Pb3Ru5 (No. 65)
functional: PBEsol+SOC
DOS within ~0.2 eV of EF: 1.079 states/eV per atom
highest spin magnetic moment among all atomic sites: 0.842 μ_B
maximum on-site orbital magnetic moment (absolute value): 0.072 μ_B

NiCu2Mo (No. 123), using the MoRu2Ni cell parameters
functional: PBEsol+SOC
DOS within ~0.2 eV of EF: 1.147 states/eV per atom
highest spin magnetic moment among all atomic sites: 1.196 μ_B
maximum on-site orbital magnetic moment (absolute value): 0.063 μ_B

Al4NAsSb2 (No. 160)
functional: DFT (LDA)
DOS within ~0.2 eV of EF: 0.114 states/eV per atom

Au3Zn2Al (Cmmm), at 10 GPa
functional: DFT (r2SCAN)
DOS within ~0.2 eV of EF: 0.191 states/eV per atom